Computed values

DFT (r2SCAN) predicts that Al6Ga2Sr (P4/mmm) has a n(Ga 4s) per atom summed over filled states of 1.2, an E_F-referenced center of mass of the occupied Ga 4s partial DOS of -6.61 eV, a n(Ga 4p) per atom summed over filled states of 2.5, an E_F-referenced center of mass of the occupied Ga 4p partial DOS of -3.03 eV, a n(Al 3p) per atom summed over filled states of 2.1 and an E_F-referenced center of mass of the occupied Al 3p partial DOS of -4.23 eV.